1. CsBH4 (F-43m): DFT-LDA static dielectric constant κ 4.7
2. Nb5Mo3 (P4/mmm), under an applied pressure of 4.5 GPa: mBEEF mean atomic volume 16.3 Å3/atom
3. CsAuMgTe2 (Cmme), +3% biaxial strain in the (010) plane, other dimensions held: r2SCAN meta-GGA energy difference ΔE with respect to the unstrained lattice 7.155 meV per atom, mean biaxial stress (tension positive) 0.975 GPa
4. TaAsS (P21/c): SevenNet-0 (machine-learned potential) (remark: doubtful: it relaxed to a cell whose proportions differ from the given one's by over 8%) ΔHf -0.62 eV/atom
5. MgRh5 (P-62m), +2% biaxial strain in the (0001) plane: LDA (VWN) density of states within about 0.2 eV of the Fermi energy 1.263 states/eV per atom
6. InGa2BP4 (Cm): MS1 mean atomic volume 19.2 Å3/atom
7. Sn3Si2Ge (Imm2), -1.5% biaxial (001) strain at constant perpendicular cell length: r2SCAN meta-GGA energy difference ΔE with respect to the unstrained lattice 5.695 meV per atom, mean biaxial stress (tension positive) -2.283 GPa
8. In2GaBAs4 (Pmm2): Hartree-Fock (remark: doubtful) theoretical E_gap 6.04 eV
9. RbKAuAs (P21/m): MACE-MPA-0 (machine-learned potential) (remark: without LO-TO splitting) maximum zone-center phonon frequency (no LO-TO splitting) 201 cm⁻¹
10. Ba3In2O6 (I4/mmm): r2SCAN meta-GGA (remark: without LO-TO splitting) maximum zone-center phonon frequency (no LO-TO splitting) 567 cm⁻¹
11. ordered AlP0.75As0.25 (P3m1): rSCAN hole effective mass (harmonic mean over directions) 0.391 m_0
12. KAlSbH (R3m), +1% biaxial strain in the (0001) plane: vdW-DF3-opt1 mean atomic volume 25.6 Å3/atom
13. CdZn2Se3 (P3m1), under an applied pressure of 1.5 GPa: r²SCANh mean atomic volume 24.0 Å3/atom
14. BeMg3SeTe3 (Cm): DFT (PBEsol) (remark: without LO-TO splitting) maximum zone-center phonon frequency (no LO-TO splitting) 430 cm⁻¹
15. SrPt2ZnCd (I-4m2): DFT (PBEsol) intrinsic resistivity at 300 K 13.7 uOhm cm
16. VPbO2 (R-3m), uniaxial strain ∥ [11-20]: -1%: DFT (PBEsol) mean atomic volume 14.2 Å3/atom